Simulation summary

With PBEsol, we obtain for InZr2C MAX phase a theoretical E_gap of 0.00 eV.